Calculations on O_ads on W(110) (O₂ dose 2 L, dosing temperature 450 K) with kinetic Monte Carlo on BEEF-vdW (Quantum ESPRESSO) yield an oxygen coverage of 0.32 ML. With kinetic Monte Carlo on PET-MAD (a learned potential), we obtain for surface oxygen on a monolayer Pd film on Ru(0001) after 30 × 10⁻⁶ Torr·s of O₂ at 400 K an oxygen coverage of 0.47 ML. Calculations on O_ads on Rh(111) (O₂ dose 300 L, dosing temperature 600 K) with kinetic Monte Carlo on r2SCAN (VASP) yield an oxygen coverage of 0.53 ML. Calculations on oxygen on Pt(111), after 300 L of O2 at 600 K with kinetic Monte Carlo on r2SCAN (VASP) yield an oxygen coverage of 0.15 ML. With kinetic Monte Carlo on BEEF-vdW (Quantum ESPRESSO), we obtain for O_ads on Re(0001) (O₂ dose 300 L, dosing temperature 600 K) an oxygen coverage of 0.75 ML. With kinetic Monte Carlo on BEEF-vdW (VASP), we obtain for surface oxygen on a monolayer Pd film on Au(111) after 3 × 10⁻⁶ Torr·s of O₂ at 350 K an oxygen coverage of 0.009 ML. Calculations on oxygen on a monolayer of Rh on Ir(111), after 50 L of O2 at 450 K with kinetic Monte Carlo on r2SCAN (VASP) yield an oxygen coverage of 0.44 ML. With kinetic Monte Carlo on r2SCAN (VASP), we obtain for O_ads on Ru(0001) (O₂ dose 3 L, dosing temperature 400 K) an oxygen coverage of 0.085 ML. With kinetic Monte Carlo on r2SCAN (our DFT code), we obtain for O_ads on Ag(111) (O₂ dose 300 L, dosing temperature 600 K) an oxygen coverage of 0.00 ML. With kinetic Monte Carlo on PET-MAD (a learned potential), we obtain for surface oxygen on a monolayer Mo film on W(110) after 30 × 10⁻⁶ Torr·s of O₂ at 700 K an oxygen coverage of 0.77 ML. With kinetic Monte Carlo on the mean of r2SCAN and BEEF-vdW, we obtain for oxygen on a monolayer of Ru on Pt(111), after 25 L of O2 at 450 K an oxygen coverage of 0.66 ML. With kinetic Monte Carlo on r2SCAN (our DFT code), we obtain for O_ads on Al(111) (O₂ dose 10 L, dosing temperature 450 K) an oxygen coverage of 0.28 ML. Calculations on O_ads on Zr(0001) (O₂ dose 300 L, dosing temperature 600 K) with kinetic Monte Carlo on PET-MAD (a learned potential) yield an oxygen coverage of 0.93 ML. Calculations on O_ads on Pd(111) (O₂ dose 30 L, dosing temperature 200 K) with kinetic Monte Carlo on r2SCAN (our DFT code) yield an oxygen coverage of 0.20 ML. With kinetic Monte Carlo on the mean of r2SCAN and BEEF-vdW, we obtain for surface oxygen on a monolayer Pt film on Ir(111) after 300 × 10⁻⁶ Torr·s of O₂ at 250 K an oxygen coverage of 0.00 ML. With kinetic Monte Carlo on PET-MAD (a learned potential), we obtain for O_ads on Os(0001) (O₂ dose 1000 L, dosing temperature 250 K) an oxygen coverage of 0.91 ML.